Computed values

We ran r2SCAN+rVV10 with HSE06 band edges on a film of GeS(100) on rhombohedral Ga2O3(0001) and found that its VBO (film − the substrate) is 2.58 eV and its CBO (film − the substrate) is -0.363 eV.
We ran r2SCAN+rVV10 on a HoAs(100)/ZnSe2(100) stack (remark: this method failed a lab check: work of separation) and found that its work of separation per unit area is 0.677 J/m².
We ran r2SCAN+rVV10 on Cmcm CrB(010) on I4/mmm Ba2PbO4(001) (remark: this method failed a lab check: work of separation) and found that its work of separation per unit area is 2.00 J/m².
When a film of Ga2Se3(010) on tetragonal BaTiO3(110) is calculated with r2SCAN+rVV10 with HSE06 band edges, the VBO (film − the substrate) is 2.59 eV and the CBO (film − the substrate) is 1.36 eV.